Simulation summary

## CrTiO₃ (P1, #1)
r2SCAN+U results
calculated band gap: 1.2 eV

## C₂₄H₁₂B₂N₄S₄ (P-1, #2)
r2SCAN+rVV10 results
calculated band gap: 0.7 eV

## Rb₃AuCl₂ (I4/mmm, #139)
r2SCAN+rVV10 results
calculated band gap: 3.1 eV

## C13H10BrN3O2 (P-1)
HSE06 results
calculated band gap: 3.9 eV